First-principles data

single Au atom adsorbed at the B step edge (triangular microfacet) of Hf(0001) | RPBE (remark: the same calculation in r2SCAN+rVV10 missed its lab check on barriers; the program warned about an electronic state) | barrier for descending the step by a hop, from its upper edge 0.543 eV | Ehrlich-Schwoebel barrier by a hop (descent saddle less terrace saddle) 0.412 eV